Calculated properties

With LAK, we obtain for zirconium nickel oxide (Zr3NiO) [Cmcm, no. 63] (geometry optimized at the r²SCAN level, axis convention a < c < b) a ballistic conductance per area (across the (001) plane) of 0.402 ×10¹⁵ S/m², a ballistic conductance per area (across the (100) plane) of 0.536 ×10¹⁵ S/m², a ballistic conductance per area (across the (010) plane) of 0.406 ×10¹⁵ S/m², a ballistic conductance per area (across the (110) plane) of 0.524 ×10¹⁵ S/m², a ballistic conductance per area (across the (101) plane) of 0.545 ×10¹⁵ S/m² and a ballistic conductance per area (across the (011) plane) of 0.439 ×10¹⁵ S/m².
Calculations on the gas-phase dissociative ionization e⁻ + Ir(NH2)3 → Ir(NH2)2 + NH2⁺ + 2 e⁻ with PBE0-D3(BJ)//ωB97X-D3(BJ) (remark: not checked against measurements; includes a large, rough spin-orbit shift) yield a thermochemical threshold energy at 0 K of 14.52 eV.
With r²SCAN, we obtain for an In atom (bonded to 5 O at 2.02 to 2.37 Å) in amorphous InGaZnO4 of low density (5.24 g/cm³) (defect-free, quenched sample 5) (remark: such values missed their lab check, which had only other elements; a learned potential made the glass) a quadrupole coupling C_Q of ¹¹⁵In of -274 MHz and a field-gradient asymmetry η of 0.56.
With r²SCAN with HSE06 band edges + a polaron self-interaction correction, we obtain for Li(i) in zirconium oxide (ZrO2) [P4_2/nmc, no. 137] (remark: a lower state may be missing; the host's gap may be too narrow) a transition level above valence band (+1/0) of 5.45 eV and a transition level below conduction band (+1/0) of 0.26 eV.
Calculations on an isolated slab of 6 cation layers cleaved from bulk rutile GeO2 (P42/mnm) along the (101) plane (pristine surfaces, ε_biaxial = +2%) with one-shot HSE06 on r²SCAN+rVV10 orbitals and geometries (remark: not checked against measurements) yield a surface energy (mean of both faces, relative to the equally strained crystal) of 1.4 J/m², an energy relative to the bulk rutile (P42/mnm) phase without strain of 379.3 meV per cation and an energy of the equally strained crystal that it was cut from relative to the bulk rutile (P42/mnm) phase without strain of 28.1 meV per cation.
With HSE06, we obtain for the V(B)-V(N) complex in BN [F-43m, no. 216] (charge +2, spin 1, about C3v symmetry, nucleus: N with 4 B at 1.56 to 1.58 Å, 2.47 Å from the atom with the most spin, mean of 6 alike) a principal ¹⁴N hyperfine value (smallest in size) of 1.75 MHz, a principal ¹⁴N hyperfine value (middle in size) of 1.77 MHz, a principal ¹⁴N hyperfine value (largest in size) of 5.16 MHz and a core-polarization part of the isotropic ¹⁴N hyperfine coupling of -1.02 MHz.
With r²SCAN+rVV10, we obtain for perovskite SrTiO3 ((110) film at -1% biaxial strain, space group Imm2) (remark: not checked against measurements) a strain energy relative to the stress-free cell of 11.4 meV per formula unit and a mean in-plane stress (positive if tensile) of -3.5 GPa.
With HSE06 ΔSCF on r²SCAN+rVV10 geometries, we obtain for a surface O atom (bonded to H and Al, and to Ti of the adsorbate; 0.3 Å below the adsorbate-free surface's top heavy atom) beside intact adsorbed TiCl4 on amorphous Al2O3 bearing 7.2 OH groups per square nanometer (adsorbed at a surface density of 0.90 × 10¹⁴ per cm²) (remark: its lab check passed, but had no case like this; one small patch, and a learned potential made the glass; the surface is metastable, as it has a lower form) a core-level O 1s binding energy (from the vacuum level of the adsorbate-free surface, calibrated to one measured line) of 537.34 eV and a core-level O 1s binding-energy shift (relative to the substrate's own line) of 1.35 eV.
With r²SCAN+rVV10//rev-vdW-DF2, we obtain for the W-Al compound WAl5 [P6_322, no. 182] (remark: not checked against measurements) a harmonic free energy of formation at 200 °C of -0.149 eV/atom, a harmonic free energy of formation at 300 °C of -0.145 eV/atom and a harmonic free energy of formation at 400 °C of -0.140 eV/atom.
Calculations on the band of the Ga-O stretch of OH bonded to Ga (one mode per cell) at the reacting site after the step H2O(g) → OH* + H* (at an adatom and the nearest rest atom (bare Ga and bare Ga)) on clean GaN(0001)-2×2 with Ga adatoms (cell area 1.0 nm²) with PBEsol (remark: the product may have lower forms) yield a mean length of the stretching bonds of 1.818 Å.
With rev-vdW-DF2, we obtain for parallel-stacked 6-layer WSe2 with an AbA BcB AbA BcB AbA BcB sequence (stacking written from the bottom layer up, anion sites capitalized) (remark: not checked against measurements) a calculated band gap of 1.0 eV.
With HISS, we obtain for As on O's site in beta-Ga2O3 [C2/m] (on the O site with 3 Ga neighbours at a mean 1.91 Å, net spin 1 μB at charge 0 and 0 μB at charge -1) (remark: one charge is never the lowest (negative U); the host also self-traps holes; such values missed their lab check) an emission width at 0 K (hole capture at charge -1) of 0.49 eV.
With rev-vdW-DF2, we obtain for the reaction W(OH)* + H* → W* + H2O* on Si-terminated tetragonal WSi2(112) (remark: this method puts whole depositions too far uphill) a reaction energy (each species adsorbed separately) of 2.11 eV.
Calculations on an enolic acetylacetone molecule adsorbed on a clean TiN(100) slab (intact molecule, surface coverage 0.86 nm^-2) with r²SCAN+rVV10 yield a net Bader charge on the adsorbate of -1.18 e and a work function change on adsorption of 0.40 eV.
Calculations on a C atom (in CH5GaN; bonded to 3 H and Ga) of the adsorbed product of the step N-GaMe2* + NH3 → N-GaMe(NH2)* + CH4 (earlier: GaMe3 binds at N-H and loses Me as CH4) on β-Si3N4(0001) with 6.0 NH2 and 6.0 NH per nm² (coverage 0.67 per nm²) with PBEsol ΔSCF on r²SCAN+rVV10 geometries (remark: its lab check passed, but had no case like this; the product may have lower forms) yield a core-level C 1s binding energy (from the vacuum level of the adsorbate-free surface, calibrated to one measured line) of 287.96 eV.
With RPBE on r²SCAN geometries, we obtain for Ti at an Ru site in a-Ru70Ta30 (site-averaged) (remark: not checked against measurements; a learned potential made the glass) a substitution energy (against bulk Ti and bulk Ru) of -0.55 eV.
Calculations on the H(i)-N(i) complex in 4H-SiC (4H polytype, charge +1, Cs symmetry, local vibrational mode: the highest of 5, mainly a stretch of C-H) with r²SCAN yield a harmonic wavenumber of 2993 cm-1, a harmonic wavenumber (D in place of the defect's H) of 2190 cm-1 and a harmonic wavenumber (¹³C in place of ¹²C at a C 1.09 Å from the defect's H) of 2985 cm-1.
Calculations on a Si atom (in C3H9Si; bonded to 3 C, and to N of the surface) of reacted SiMe4 (split into C3H9Si (on Al and N) and CH3 (on Al)) on clean AlN(10-10) surface (adsorbed at a surface density of 1.08 × 10¹⁴ per cm²) with HSE06 ΔSCF on r²SCAN+rVV10 geometries (remark: its lab check passed, but had no case like this; other products may be lower) yield a core-level Si 2p3/2 binding energy (from the vacuum level of the adsorbate-free surface, calibrated to one measured line) of 105.84 eV.
Calculations on aluminum- and tantalum-doped TiO2 anatase (1 Al and 1 Ta in place of titanium in 16 formula units) (zero-stress geometry, most favorable configuration found, SG Pmm2) with r²SCAN+rVV10 (remark: not checked against measurements) yield a share of O in the valence band edge of 0.97 and a share of Ti in the conduction band edge of 0.97.
Calculations on the reaction cyclo[C(CC)CCHCHCH]* → CCHCHCHCCC* on Al/Co-terminated CoAl(110) with optB88-vdW//rev-vdW-DF2 (remark: not checked against measurements) yield a reaction energy (each species adsorbed separately) of 0.20 eV.
With scalar-relativistic r²SCAN, we obtain for the sodium–barium neutral-atom pair in isolation (lowest electronic state found, unrestricted calculation) an expectation value of S² (3 Å apart) of 0.96, an expectation value of S² (3.25 Å apart) of 0.78 and an expectation value of S² (3.5 Å apart) of 0.80.
With PBE0-D3(BJ), we obtain for gaseous Hf(OMe)4(C2H4) a Hf-O distance (centre to ligand) of 1.913 Å, a shortest Hf-C distance (centre to ligand) of 3.585 Å, a longest Hf-C distance (centre to ligand) of 3.591 Å, an intrinsic atomic orbital charge on the central Hf of 1.57 e and a Bader charge on the central Hf of 2.69 e.
With DD-PBE0 on HSE06 geometries, we obtain for As(i) in gallium arsenide (GaAs) (charge 0, spin 1/2, about Cs symmetry, nucleus: Ga with 4 As at 2.44 to 2.46 Å, 5.6 Å from the atom with the most spin, mean of 2 alike) a net spin on the atom (in its Voronoi cell) of 0.015 electrons.
Calculations on SiICH2CHCH2* dissociation into CH2CHCH2* and SiI* on the Co/Si-terminated CoSi(100) surface with RPBE//rev-vdW-DF2 (remark: not checked against measurements) yield a reaction energy (each species adsorbed separately) of 0.15 eV.
With HSE06, we obtain for C(i) in monoclinic HfO2 (most stable geometry for each charge state) (remark: not checked against measurements) a slope of the formation energy with tensile biaxial strain in the (001) plane (charge +4, Fermi level at the valence band top) of -76 meV/% and a slope of the formation energy with tensile strain under uniaxial stress along [100] (charge +4, Fermi level at the valence band top) of 154 meV/%.
Calculations on F-43m GaAs containing 6.9×10²⁰ cm⁻³ of Ge_As defects (3.12% of As sites) (periodic dopants in the neutral charge state, lattice vectors of the r2SCAN-relaxed undoped host, spin-orbit effects omitted) with r²SCAN (remark: not checked against measurements) yield a Fermi level below the valence band edge of 0.213 eV and a Fermi level below the conduction band edge of 1.094 eV.
With HSE06, we obtain for a regular Hf-O bond near the interface of HfO2/nitrided SiO2 on Si(001) (1.1 Å into the amorphous SiO2 from interface 2, the first interface of SiO2 with HfO2, total charge 0, reaction: Hf-O + H2O → Hf-OH + H-O) (remark: one path at one site in one model; no saddle lies above both ends; not checked against measurements) a forward barrier of 2.17 eV.
With ωB97M(2) with measured sublimation enthalpies and rev-vdW-DF2's formation energy of the solid, we obtain for the reaction TaCl5(g) + 9/2 SiH3N(CH3)2(g) → TaSi2(s) + 9/2 CH3NCH2(g) + 5/2 SiCl2(g) + 9 H2(g) (remark: the same calculation in ωB97M-V missed its lab check) a reaction enthalpy at 298 K of 8.16 eV.
With rev-vdW-DF2, we obtain for gaseous Ir(C11H18P)(CO) (C11H18P has SMILES CCP(CC)CCc1cc[cH-]c1) (from the crystal with space group Pna21, 4 formula units per primitive cell, hypothetical packing copied from the Rh analogue) a dipole moment of 5.06 D, a mean Ir-C bond length of 2.218 Å and a mean Ir-P bond length of 2.216 Å.
With HSE06 on r²SCAN geometries, we obtain for a Ga atom (neighbours O at 1.86, 1.92, 1.92, 2.04 and 2.13 Å; nearest metal Zn at 3.02 Å; 4.85 Å from the defect) at an O vacancy (charge +1; the missing O was bonded to 3 Ga; nearest metals Ga at 1.6 Å, Ga at 2.7 Å, Ga at 2.8 Å, Ga at 3.1 Å and Ga at 3.4 Å) in a-GaZnO (Ga:Zn = 5:1) (remark: not checked against measurements; a learned potential made the glass; this method's Ga and In couplings were 30 to 70% too small in two measured radicals; the isotropic part lacks core polarization; this form is never the stable one in HSE06) an isotropic ⁶⁹Ga hyperfine coupling of 59.2 MHz, a principal ⁶⁹Ga hyperfine value (smallest in size) of 57.2 MHz, a principal ⁶⁹Ga hyperfine value (middle in size) of 57.5 MHz and a principal ⁶⁹Ga hyperfine value (largest in size) of 63.0 MHz.
With transition-state theory on optB88-vdW//r²SCAN+rVV10, we obtain for bis(ethylcyclopentadienyl)ruthenium adsorbed on a full inhibitor layer of butanoic acid (bound by nPrCOOH + OH* → C4H7O2* + H2O; 0.7 per nm²) on methylated a-SiO2 (SiOCH model) with 2.8 Si-CH3 and 1.4 OH per nm² (1.45 nm² supercell) (remark: not checked against measurements; one patch of a glass that a learned potential made; the slab may have a lower form; with estimated vibrations) a Arrhenius activation energy of molecular desorption (250 °C) of 0.80 eV, a log10 of the rate constant of molecular desorption in s⁻¹ (150 °C) of 8.7, a log10 of the rate constant of molecular desorption in s⁻¹ (250 °C) of 10.6 and a log10 of the rate constant of molecular desorption in s⁻¹ (350 °C) of 11.8.
Calculations on the aqueous cleavage of the Si-C bond of Si(OH)3-C2H5 (a cluster model of a low-k film, as made or after a plasma) by water (3 further explicit waters, in pure water, dissociative path) with ωB97M-V/SMD//B3LYP-D4 (remark: this method missed its lab check) yield a gas-phase electronic part of the Gibbs energy barrier at 25 °C of 146.4 kJ/mol, a continuum solvation part of the Gibbs energy barrier at 25 °C of 11.1 kJ/mol, a zero-point part of the Gibbs energy barrier at 25 °C of 0.5 kJ/mol, a thermal enthalpy part of the Gibbs energy barrier at 25 °C of -3.8 kJ/mol and an entropic (-TΔS) part of the Gibbs energy barrier at 25 °C of 51.3 kJ/mol.